DFT results

hybrid DFT (HSE06) run on Ru₅Co₃ intermetallic (No. 156), Mo replacing Ru (site 4 of 5), 20% Mo finished: density of states N(E) averaged over approximately EF ± 0.4 eV = 0.618 states/eV per atom, spin polarisation in the vicinity of the Fermi level = -18.24 %, net spin magnetic moment per cell = 6.926 μB, maximum spin magnetic moment on a single atom = 2.255 μB
hybrid DFT (HSE06) run on Ni₂CuAl₄ intermetallic (No. 12) finished: density of states N(E) averaged over approximately EF ± 0.4 eV = 0.232 states/eV per atom
DFT-PBEsol run on A15 Nb3Ga (Pm-3n) finished: density of states N(E) averaged over approximately EF ± 0.4 eV = 1.243 states/eV per atom
HISS run on HfZr₂Ru₃Co₃Al₃ (No. 44) finished: volume = 14.2 Å³ per atom
r²SCAN+D3(BJ) run on H₂HgNCl (No. 51) finished: Hill shear modulus = 10.32 GPa, Young's modulus E in the Hill approximation = 28.35 GPa, ν_VRH = 0.374
DFT (r2SCAN) run on cobalt platinum nickel silicide (Co₃Pt₂NiSi₃) (No. 156) finished: a = 3.809 Å, c-axis length = 9.369 Å
vdW-DF run on MgPd₂Cu intermetallic, (110) thin film, about 11 Å thick finished: density of states N(E) averaged over approximately EF ± 0.2 eV = 0.259 states/eV per atom
DFT-PBEsol run on yttrium bismuth telluride (Y₃BiTe₂) (No. 12) (remark: doubtful: it relaxed to a cell whose proportions differ from the given one's by over 8%) finished: ΔEf = -1.26 eV per atom
DFT (r2SCAN) run on scandium silver telluride (ScAgTe₂) (No. 113), (101) surface plane, 15.1 Å film finished: γ_surf = 0.47 J m-2
hybrid DFT (HSE06) run on scandium indium hafnium nitride (ScIn₂Hf₄N₇) (No. 12), Ge replacing In, 1 in 4 finished: substitutional energy = 0.59 eV
DFT (r2SCAN) run on RhPd4Ni4 (I4/mmm), (110) surface, 22.4 Å film finished: density of states N(E) averaged over approximately EF ± 0.2 eV = 0.981 states/eV per atom, spin polarisation in the vicinity of the Fermi level = -71.99 %, maximum spin magnetic moment on a single atom = 1.097 μB
DFT-PBEsol run on In₁₂GaSn₃ intermetallic (No. 123), neutral vacancy on the In sublattice (site 3 of 5), 32-atom cell finished: density of states N(E) averaged over approximately EF ± 0.4 eV = 0.499 states/eV per atom
DFT-PBEsol run on CmCdO₂ (No. 123) (remark: doubtful) finished: density of states N(E) averaged over approximately EF ± 0.4 eV = 0.774 states/eV per atom, spin polarisation in the vicinity of the Fermi level = -73.23 %
hybrid DFT (HSE06) run on ordered ZnS₀.₁₂₅Se₀.₈₇₅ (No. 156), Cl replacing Se (site 3 of 7), 1 in 21 finished: substitutional energy = 1.74 eV
BEEF-vdW run on Sb₃Se₄ (No. 12), 2D slab, 1 layer finished: ΔEf = -0.16 eV per atom
r²SCAN+rVV10 run on PdGeS3 (Cmc21), sheet, 2 layers finished: mean nearest-neighbour (NN) spacing = 2.257 Å, thickness between the outermost atoms = 18.81 Å, average spacing between adjacent layers = 10.42 Å
OFR2 run on BaAu₃Ga₂ intermetallic (No. 191), neutral H interstitial, 36-atom cell finished: density of states N(E) averaged over approximately EF ± 0.4 eV = 0.405 states/eV per atom
TASK run on Y₃AsS₂ (No. 164) finished: density of states N(E) averaged over approximately EF ± 0.2 eV = 0.332 states/eV per atom
PBEsol+DMFT run on zirconium sulfide (ZrS₂), vanadium replacing Zr in a sheet, 11.1% V finished: long-time d-shell moment in the paramagnet (maximum over sites) = 1.110 μB, instantaneous d-shell moment (maximum over sites) = 1.819 μB
rev-vdW-DF2 run on HfTaS₂Se₂ (No. 10), 2D slab, 1 layer (remark: doubtful) finished: work function Φ = 5.19 eV
hybrid DFT (HSE06) run on magnesium lanthanum nickel phosphide (MgLaNi₂P₂) (No. 164), Li replacing Mg, 1 in 4 finished: density of states N(E) averaged over approximately EF ± 0.4 eV = 0.328 states/eV per atom
DFT-PBEsol run on LiNbO2 (P63/mmc), Ce substituting for Nb, 1 in 8 finished: a = 2.948 Å, c-axis length = 10.41 Å, average nearest-neighbor distance at the 6-coordinate dopant site = 2.272 Å, atomic volume change ΔΩ/Ω0 = 4.220 %
DFT (r2SCAN) run on Ba3NiO4 (R-3c), Al substituting for Ni, 1 in 4 finished: net spin magnetic moment per cell = 5 μB, maximum spin magnetic moment on a single atom = 1.309 μB
hybrid DFT (HSE06) run on CuSn₂ intermetallic, (001) thin film, about 12 Å thick, with Sb for the outermost Sn finished: calculated bandgap = 0.00 eV